1. Y3Al2InN6 (space group P3m1): GGA-PBE mean electron effective mass 0.23 m_e
2. KSbO3 (space group R-3): DFT-LDA mean electron effective mass 0.45 m_e
3. Sb₂Ge₃O₉ (space group P6₃/m, No. 176): r²SCAN+D3(BJ) mean electron effective mass 1.05 m_e
4. BN (space group P-6m2), sheet, 1 layer: DFT-LDA (remark: doubtful) mean electron effective mass 0.92 m_e
5. AlGa₂Nb₃N₈ (space group Pm, No. 6): GGA-PBE mean electron effective mass 1.00 m_e
6. SnGe₂SiO₈ (space group P2, No. 3): GGA-PBEsol mean electron effective mass 0.24 m_e
7. CdMnCl₄ (space group P2/m, No. 10): PBE+U mean electron effective mass 0.42 m_e
8. WMo₂S₃Se₃ (space group Cm, No. 8): PBE+D3(BJ) (remark: doubtful) mean electron effective mass 0.56 m_e
9. Sc2InGaO6 (space group R3): GGA-PBE mean electron effective mass 0.46 m_e
10. In₂Al₃As₅ (space group Imm2, No. 44): GGA-PBEsol mean electron effective mass 0.06 m_e
11. InGaSeTe (space group P3m1), sheet, 1 layer: PBE+D3 mean electron effective mass 0.16 m_e
12. Sn₂S₃Se (space group R3̄m, No. 166): GGA-PBEsol mean electron effective mass 0.39 m_e
13. In₂SeS (space group R3m, No. 160), ultrathin sheet, N = 2 layers: r²SCAN+D3(BJ) mean electron effective mass 0.21 m_e
14. CsTlSnCl₆ (space group F4̄3m, No. 216): GGA-PBEsol mean electron effective mass 0.49 m_e
15. ScBiO₂Se (space group Cmcm, No. 63): rev-vdW-DF2 mean electron effective mass 0.52 m_e
16. hexagonal Li3Sb (space group P63/mmc): DFT-LDA mean electron effective mass 0.27 m_e
17. GeSb₂SeTe₃ (space group R3m, No. 160): r²SCAN+rVV10 (remark: doubtful) mean electron effective mass 0.15 m_e
18. Si2GeO6 (space group C2): GGA-PBEsol mean electron effective mass 0.52 m_e
19. Mg2PCl (space group P-6m2): GGA-PBEsol mean electron effective mass 0.28 m_e
20. Ge₂PBr (space group Pmn2₁, No. 31): rev-vdW-DF2 mean electron effective mass 0.37 m_e
21. TlAlBr4 (space group C2/m), sheet, 2 layers: vdW-DF-cx mean electron effective mass 0.58 m_e
22. B₂PN (space group Cm, No. 8): GFN1-xTB (tight binding) mean electron effective mass 1.53 m_e
23. WMoS₂Se₂ (space group Pm, No. 6): PBE+D3(BJ) (remark: doubtful) mean electron effective mass 0.57 m_e
24. GeAs, ultrathin sheet: r2SCAN meta-GGA (remark: doubtful) mean electron effective mass 0.25 m_e